DFT results

crystal  space group  case  method  result
OsAl  #221  sodium-on-aluminum substitution  r²SCAN  Na Bader charge 0.74 e; local magnetic moment on Na 0 Bohr magnetons; V_rel 3.9 Å3; nearest Na–Os separation 2.67 Å; nearest Na–Al separation 2.97 Å
ZrC  #225  vacancy-mediated sodium diffusion, on Zr's site, paired with a vacancy of Zr  r²SCAN  Bader charge of Na in the lowest-energy configuration 0.79 e; magnetic moment of Na in the lowest-energy state 0.05 Bohr magnetons; ground-state relaxation volume -0.1 Å3; shortest Na-C distance in the lowest-energy state 2.45 Å
RuSi  #221  diffusion of interstitial sodium  r²SCAN  Bader charge on Na at the saddle point 0.66 e; magnetic moment of Na at the transition state 0 Bohr magnetons; relaxation volume at the saddle point 28.2 Å3; closest Na-Si contact in the saddle-point configuration 2.27 Å; closest Na-Ru contact in the saddle-point configuration 2.33 Å
TiC  #225  diffusion of interstitial sodium  r²SCAN  Bader charge of Na in the lowest-energy configuration 0.70 e; magnetic moment of Na in the lowest-energy state 0 Bohr magnetons; ground-state relaxation volume 18.1 Å3; shortest Na-C distance in the lowest-energy state 2.29 Å; shortest Na-Ti distance in the lowest-energy state 2.31 Å
SiC  #186  interstitial Na at the (5,3) triple Shockley stacking fault on the (0001) plane, 4H polytype, Zhdanov numbers counted towards the Si face, charge +1  r2SCAN (VASP)  net Bader charge of Na on the most stable site near the fault center 0.7 e; shortest Na–C distance at the lowest-energy site near the fault centre 2.087 Å